First-principles data

ion-pair production in the gas phase (e + SnOF → SnF⁺ + O⁻ + e) was studied in PBE0-D3(BJ)//ωB97X-D3(BJ) (remark: not checked against measurements), where its thermochemical threshold at 0 K equals 9.32 eV. the dissociative (e,2e) ionization of gas-phase SiCl3(NH2) to NH2⁺ and neutral SiCl3 was studied in PBE0-D3(BJ)//ωB97X-D3(BJ) (remark: not checked against measurements), where its thermochemical threshold at 0 K equals 15.58 eV. Within PBE0-D3(BJ)//ωB97X-D3(BJ), the gas-phase ion-pair formation e⁻ + RhCp(CO)(N2) → RhCp(N2)⁻ + CO⁺ + e⁻ (remark: not checked against measurements) is found to have a thermochemical threshold at 0 K of 15.09 eV. Within r2SCAN-D4//ωB97X-D3(BJ), the ReO2Cl + O⁻ channel of DEA to gaseous ReO3Cl (remark: not checked against measurements) is found to have a thermochemical threshold at 0 K of 4.91 eV. the gas-phase dissociative electron attachment e⁻ + IrFCl2 → IrCl2⁻ + F was studied in ωB97M-V//ωB97X-D3(BJ) (remark: not checked against measurements), where its thermochemical threshold at 0 K equals 0.09 eV. the gas-phase dissociative ionization e⁻ + GeOI → GeO⁺ + I + 2 e⁻ was studied in r2SCAN-D4//ωB97X-D3(BJ) (remark: not checked against measurements), where its thermochemical threshold at 0 K equals 11.53 eV. the gas-phase dissociative electron attachment e⁻ + TaF2Cl3 → TaF2Cl2 + Cl⁻ was studied in CCSD(T)//ωB97X-D3(BJ) (remark: not checked against measurements), where its thermochemical threshold at 0 K equals 0.47 eV. Within r2SCAN-D4//ωB97X-D3(BJ), the gas-phase dissociative electron attachment e⁻ + Si(OMe)3(O2CH) → Si(OMe)3⁻ + O2CH (remark: not checked against measurements) is found to have a thermochemical threshold at 0 K of 3.82 eV. Within r2SCAN-D4//ωB97X-D3(BJ), the gas-phase dissociative ionization e⁻ + Ga(NMe2) → Ga + NMe2⁺ + 2 e⁻ (remark: not checked against measurements; a ground state's spin is unsure; the ion is taken intact, though it has a lower isomer) is found to have a thermochemical threshold at 0 K of 11.59 eV. the gas-phase dissociative ionization e⁻ + NEt3 → NEt2⁺ (rearranged) + C2H5 + 2 e⁻ (parent molecule: triethylamine) was studied in B2GP-PLYP-D3(BJ)//ωB97X-D3(BJ) (remark: this method's mean absolute error is over its lab check's limit), where its thermochemical threshold at 0 K equals 8.12 eV. the gas-phase dissociative electron attachment e⁻ + TiCpMe3 → TiCpMe2 + CH3⁻ was studied in r2SCAN-D4//ωB97X-D3(BJ) (remark: not checked against measurements), where its thermochemical threshold at 0 K equals 2.51 eV. the gas-phase dissociative electron attachment e⁻ + InF3(SMe2) → InF2(SMe2)⁻ + F was studied in ωB97M-V//ωB97X-D3(BJ) (remark: not checked against measurements), where its thermochemical threshold at 0 K equals 2.08 eV. Within B2GP-PLYP-D3(BJ)//ωB97X-D3(BJ), the gas-phase ion-pair formation e⁻ + Ti(NH2)3(NMe2) → Ti(NH2)3⁺ + NMe2⁻ + e⁻ (remark: not checked against measurements) is found to have a thermochemical threshold at 0 K of 9.18 eV. dissociative electron attachment to gas-phase CHBrI yielding CBrI⁻ + H was studied in PBE0-D3(BJ)//ωB97X-D3(BJ) (remark: not checked against measurements), where its thermochemical threshold at 0 K equals 1.71 eV. Within ωB97M-V//ωB97X-D3(BJ), the gas-phase dissociative electron attachment e⁻ + Hf(tBu)(OMe)3 → Hf(OMe)3⁻ + tBu (remark: not checked against measurements) is found to have a thermochemical threshold at 0 K of 2.61 eV. the gas-phase dissociative ionization e⁻ + MgF(NH2) → Mg(NH2)⁺ + F + 2 e⁻ was studied in PBE0-D3(BJ)//ωB97X-D3(BJ) (remark: not checked against measurements), where its thermochemical threshold at 0 K equals 13.03 eV. Within r2SCAN-D4//ωB97X-D3(BJ), the gas-phase ion-pair formation e⁻ + BiH → Bi⁺ + H⁻ + e⁻ (remark: not checked against measurements; an atom's spin-orbit lowering may be too small) is found to have a thermochemical threshold at 0 K of 9.02 eV. Within PBE0-D3(BJ)//ωB97X-D3(BJ), the gas-phase dissociative electron attachment e⁻ + Me2O → OCH3⁻ + CH3 (parent molecule: dimethyl ether) (remark: not checked against measurements) is found to have a thermochemical threshold at 0 K of 1.98 eV. the gas-phase dissociative ionization e⁻ + NiH → Ni⁺ + H + 2 e⁻ was studied in r2SCAN-D4//ωB97X-D3(BJ) (remark: not checked against measurements; the double hybrid and the other functionals disagree), where its thermochemical threshold at 0 K equals 11.08 eV. Within ωB97M-V//ωB97X-D3(BJ), the gas-phase ion-pair formation e⁻ + SiMe3(NMe2) → SiMe3⁺ + NMe2⁻ + e⁻ (remark: not checked against measurements) is found to have a thermochemical threshold at 0 K of 9.71 eV. Within PBE0-D3(BJ)//ωB97X-D3(BJ), the gas-phase dissociative electron attachment e⁻ + Ir(MeCp)(CO) → Ir(CO) + MeCp⁻ (remark: not checked against measurements; a ground state's spin is unsure) is found to have a thermochemical threshold at 0 K of 1.65 eV. the gas-phase reaction e + MoH(CO) → Mo(CO) + H⁺ + 2e was studied in ωB97M-V//ωB97X-D3(BJ) (remark: not checked against measurements), where its thermochemical threshold at 0 K equals 16.38 eV. Within B2GP-PLYP-D3(BJ)//ωB97X-D3(BJ), the gas-phase reaction e + MoF2(OH) → MoF(OH) + F⁺ + 2e (remark: not checked against measurements) is found to have a thermochemical threshold at 0 K of 22.86 eV. Within B2GP-PLYP-D3(BJ)//ωB97X-D3(BJ), the gas-phase dissociative ionization e⁻ + HfH(iPr)3 → Hf(iPr)3⁺ (rearranged) + H + 2 e⁻ (remark: not checked against measurements) is found to have a thermochemical threshold at 0 K of 8.42 eV.